FeAgBr4 (P-42c)
functional: r²SCAN+U+rVV10
net moment: 0.00 μB/atom

PuLi3O4 (I4/mmm)
functional: DFT (r2SCAN)
net moment: 0.00 μB/atom

HfPdF6 (R-3)
functional: DFT (r2SCAN)
net moment: 0.00 μB/atom

Nb7S12 (C2/m)
functional: r²SCAN+rVV10
net moment: 0.00 μB/atom

Al4Cu3Mn (P4/mmm)
functional: DFT (r2SCAN)
net moment: 0.00 μB/atom

MnBa2O4 (I4/mmm)
functional: r²SCAN+U
net moment: 0.00 μB/atom

OsPb2Na2O6 (C2/m)
functional: DFT (r2SCAN)
net moment: 0.18 μB/atom

Ba2C (P4/mmm)
functional: DFT (r2SCAN)
net moment: 0.17 μB/atom

SrCo3P4O14 (P21/c)
functional: r²SCAN+U
net moment: 0.00 μB/atom

AgMnHf2 (P4/mmm)
functional: DFT (r2SCAN)
net moment: 0.00 μB/atom

potassium ferrate(VI) (Pnma)
functional: r²SCAN+U
net moment: 0.00 μB/atom

GaRb2Te3O12 (R-3m)
functional: DFT (r2SCAN)
net moment: 0.06 μB/atom

FeB12H12 (P-1)
functional: r²SCAN+rVV10
net moment: 0.00 μB/atom

ZnNiMn (Imm2)
functional: DFT (r2SCAN)
net moment: 1.44 μB/atom

CsAmW2O8 (C2/c)
functional: DFT (r2SCAN)
net moment: 0.50 μB/atom

Th7Fe3 (P63mc)
functional: DFT (r2SCAN)
net moment: 0.00 μB/atom